Computed values

SrSnS3 (R-3); DFT (PBEsol); Θ_D (elastic) 243.5 K
Ni6In2SnSb (P-6m2, no. 187), (11-20) facet, slab thickness = 8.3 Å; MS1 (remark: doubtful: it includes the strain energy of another functional's geometry); specific surface energy 1.2 J m⁻²
CuPtSb (F-43m, no. 216); DFT (PBEsol); bulk modulus 136 GPa
ordered Mg2PdGa0.5Al0.5 (P-6m2, no. 187), (11-20) facet, slab thickness = 8.8 Å; DFT (PBEsol); work function Φ 4.2 eV
In8P7As (Amm2), neutral As-on-In antisite (site 1 of 6), 32-atom cell; DFT (PBEsol); calculated electronic gap between occupied and empty levels 0.000 eV
FrAsSe3 (P21, no. 4), (100) facet, slab thickness = 4.9 Å; DFT (PBEsol); specific surface energy 0.3 J m⁻²
K2SrCd2O4 (C2/m, no. 12); r²SCAN+D3(BJ)-ATM; m_e* 0.48 m₀
Zr2ZnC, (001) film, about 9 Å thick (on the ordered crystal's own axes), with Hg for the outermost Zn; r2SCAN meta-GGA; calculated E_gap 0.0 eV
SiO2 (C2, no. 5), Sb replacing Si (site 4 of 4), Sb doping level: 25%; r2SCAN meta-GGA; total spin moment m_s of the cell 1 Bohr magnetons; maximum site-projected spin moment 0.222 Bohr magnetons
NiS2, sheet; r2SCAN meta-GGA; VBM depth below vacuum 5.4 eV
TiMoS2Te2 (P-6m2), neutral Te-on-Ti antisite, 24-atom cell; r²SCAN+D3(BJ); density of states within about 0.4 eV of the Fermi energy 0.455 states/eV per atom; total spin moment m_s of the cell 0.009 Bohr magnetons; maximum site-projected spin moment 0.001 Bohr magnetons
ordered ZnSe0.25Te0.75 (Pmm2, no. 25); r2SCAN meta-GGA; length of lattice vector a 4.249 Å; lattice constant b 8.501 Å; length of lattice vector c 5.988 Å